Na2ScBiSe2S2 in P2/m | v2-sregTM | photon energy at which the absorption coefficient reaches 10 μm⁻¹: 2.474 eV | spectral reflectance at 589 nm: 29.86 % | optical constant n at 589 nm: 3.410 | imaginary part of the refractive index at 589 nm: 0.011 | optical constant n at 193 nm: 1.051 | imaginary part of the refractive index at 193 nm: 1.506
Co7Ga3 in C2/m | r2SCAN | near-Fermi-level density of states (DOS, window half-width ≈ 0.2 eV): 0.603 states/eV per atom | degree of spin polarisation around E$_{F}$: -44.69 % | maximum site-projected spin moment: 2.057 μB
orthorhombic Cd$_{2}$GeSe$_{4}$ in Aem2 | MACE-MPA-0 (machine-learned potential) | shear modulus (VRH average): 11.55 GPa | modulus of elasticity (Hill average): 29.98 GPa | maximum phonon frequency at Γ (simulation cell): 248.9 cm-1 | energy relative to the I$\bar{4}$2m ordering: 61.29 meV/atom | isotropic Poisson ratio (VRH): 0.298 | longitudinal acoustic velocity (polycrystalline average): 2.811 km s⁻¹
monoclinic Mn$_{2}$Pt$_{2}$Ni$_{7}$ in C2/m | r2SCAN (remark: doubtful: it includes the strain energy of another functional's geometry) | formation energy from the elements: -0.13 eV/atom
hexagonal CsKPdSi$_{2}$ in P$\bar{6}$m2 | PBEsol | lowest ω$_{opt}$(Γ) (< 0 if imaginary): 25.05 cm-1
monoclinic InGaAlSe$_{3}$ in Cm | rev-vdW-DF2 | average electron effective mass: 0.27 m_e
orthorhombic MnAl$_{2}$Ge in Cmcm, (010) plane strained biaxially by -1.5% | PBEsol | cell length a: 3.767 Å | lattice parameter b: 7.794 Å | c: 7.763 Å | ρ$_{calc}$: 5.291 g/cm³ | average nearest-neighbor distance: 2.458 Å | shortest Al–neighbor distance in the first coordination shell: 2.524 Å
TiPt2Al in Fm-3m | BEEF-vdW | cell volume per atom: 15.6 Å^3/atom